Calculated properties

| Formula | Space group | Method | E_form [eV atom⁻¹] |
|---|---|---|---|
| Nb3Hg | Pm-3n | PBEsol | 0.06 |